Computed values

Crystal, Space group, Case, Functional, Remark, Result
MgTi3V5O16, "P1, no. 1", -, r²SCAN, -, calculated band gap E_g 0.00 eV
LiCuO, I4/mmm, "Cl on O's site, in the growth that favours it most", r2SCAN with HSE06 band edges, -, formation energy E_f of the defect with charge +1 for a Fermi level at the top of the valence band 1.88 eV; formation energy E_f of the defect with charge 0 for a Fermi level at the top of the valence band 3.07 eV; formation energy E_f of the defect with charge -1 for a Fermi level at the top of the valence band 4.86 eV
SrZnAsF, "P4/nmm, no. 129", "zinc antisite on the strontium site (ZnSr), growth conditions giving the lowest defect formation energy", r2SCAN with HSE06 band edges, -, formation energy ΔE_f with the Fermi level at the center of the bandgap 2.37 eV
KErW2O8, C2/c, "(110) surface, ending in O over 2 O, from the bulk band edges", r²SCAN, 4f levels left out, ionization potential 7.32 eV
monoclinic ZrO2, -, scandium substitutional on zirconium (ScZr), HSE06, shallow levels aren't counted, lowest stable charge state -1 e
Cu12Sb3AsS16, Amm2, "(011) surface, ending in 7 S over S", r²SCAN, -, vacuum work function 5.96 eV
YNi2Al3, "P6/mmm, no. 191", isolated Sc solute atom, r²SCAN, it replaces Y, solution energy E_sol at solute saturation 0.01 eV; ΔV on adding the solute -5.0 Å³ per solute atom
Ba3Fe2PtO9, C2/m, "(100) surface, ending in Fe over Ba2O6", r²SCAN, -, vacuum work function 4.72 eV